Within GGA-PBE, the (11-20) surface of MgScAlO₄ (#160) (6.5 Å thick film) is found to have a CBM depth below vacuum of 2.18 eV.
Within WC, the (111) surface of L12 Ni₃Pd (#221) (6.3 Å thick film) is found to have a mean density of states in a window of roughly ±0.2 eV centred on E_F of 1.986 states/eV per atom, a near-E_F spin polarization of -78.24 % and a maximum site-projected spin moment of 0.801 Bohr magnetons.
The (110) surface of B2 SiRu (4.1 Å thick film) was studied in r²SCAN, where its surface energy γ equals 1.90 J m⁻².
A sheet of In3GaS4 (Cm) (1 layer) was studied in HSE06@PBE (remark: doubtful), where its CBM depth below vacuum equals 4.30 eV.
The (001) surface of CoCu (P2/m) (18.2 Å film) was studied in GGA-PBE, where its net spin moment equals 0.79 Bohr magnetons per atom.
Within PET-OMat-S (machine-learned potential), an antimony dopant on a molybdenum site (site 4 of 4) in Mo₂S₂SeTe (#156) (substituted fraction x = 1/12) (remark: doubtful: it includes the strain energy of another functional's geometry) is found to have a substitutional energy of 4.11 eV.
Within r²SCAN, the (100) surface of Cd₂ZnS₃ (#5) (6.0 Å thick film) is found to have a CBM depth below vacuum of 3.87 eV.
The (001) surface of W₂MoSi₆ (#21) (19.7 Å thick film) was studied in GGA-PBE (remark: doubtful: it includes the strain energy of another functional's geometry), where its surface energy γ equals 2.03 J m⁻².
Within MS2, a 2D sheet of r-BN (1L) is found to have a CBM depth below vacuum of 0.98 eV. Measurements on BN (cubic, F-43m) find an electron affinity of -0.3 eV.
The (100) surface of Ga₂AlNP₂ (#44) (3.6 Å thick film) was studied in GGA-PBE, where its CBM depth below vacuum equals 4.06 eV.
Within MACE-MPA-0 (machine-learned potential), neutral antisite germanium on the calcium sublattice (site 2 of 2) in Ca₂GeO₄ (#14) (relative to the pure elements, supercell of 28 atoms) is found to have an E_f of 4.63 eV.
Within rSCAN, a sheet of ScGe2SbSe5 (P3m1) (1 layer) (remark: doubtful) is found to have a valence band maximum below the vacuum level of 5.02 eV.